compound  symmetry  method  remark  BaO–CaO mixing energy (P63/mmc endmembers as reference) [meV atom⁻¹]
Ba7CaO8  P-6m2  PET-OMat-S+D3(BJ) (machine-learned potential)  doubtful: the cell and its end members may not have kept one structure  49.83
ordered Ba0.25Ca0.75O  No. 194  rigid-ion Morse (force field)  doubtful: the cell and its end members may not have kept one structure  154.3